compound, theory, energy relative to the Pca21 structure [meV/atom]
m-HfO₂, DFT (PBEsol), -20.36